First-principles data

Formula, Symmetry, Method, Result
BSb, F-43m, r2SCAN, theoretical density 6.09 g/cm^3; energy above the convex hull of competing phases 304 meV/atom; cohesive energy (E_coh) 4.06 eV/atom
CdGaSbTe, R3m, r2SCAN, r2SCAN high-frequency relative permittivity 12.17